Computed values

Calculations on interstitial silicon in Al3 Ni2 in P-3m1 with r2SCAN (remark: not checked against measurements) yield a formation energy relative to the most stable Si site in the extreme Ni-rich limit, where a native defect has zero formation energy of 1.80 eV, a formation energy relative to the most stable Si site in the extreme Al-rich limit, where a native defect has zero formation energy of 1.17 eV and a formation energy relative to the most stable Si site, at the midpoint of the chemical potential range of 1.47 eV.

With r2SCAN, we obtain for a silicon substitutional on copper in Al2 Cu1 in I4/mcm (remark: not checked against measurements) a formation energy relative to the most stable Si site in the extreme Cu-rich limit, where a native defect has zero formation energy of 0.93 eV, a formation energy relative to the most stable Si site in the extreme Al-rich limit, where a native defect has zero formation energy of 0.00 eV and a formation energy relative to the most stable Si site, at the midpoint of the chemical potential range of 0.26 eV.

With RPBE, we obtain for a silicon substitutional on aluminum in Al3 Ti1 in I4/mmm (Wyckoff position 2b (Al), D0_22 phase) (remark: not checked against measurements) a formation energy relative to the most stable Si site in the extreme Al-rich limit, where a native defect has zero formation energy of 0.00 eV, a formation energy relative to the most stable Si site in the extreme Ti-rich limit, where a native defect has zero formation energy of 0.00 eV and a formation energy relative to the most stable Si site, at the midpoint of the chemical potential range of 0.00 eV.

With r2SCAN, we obtain for a silicon substitutional on aluminum in Al1 Ni1 in Pm-3m (remark: not checked against measurements) a formation energy relative to the most stable Si site in the extreme Ni-rich limit, where a native defect has zero formation energy of 0.00 eV, a formation energy relative to the most stable Si site in the extreme Al-rich limit, where a native defect has zero formation energy of 0.00 eV and a formation energy relative to the most stable Si site, at the midpoint of the chemical potential range of 0.00 eV.